RbUSbO6 in P4_1, tetragonal
functional: r²SCAN
bulk modulus B: 80 GPa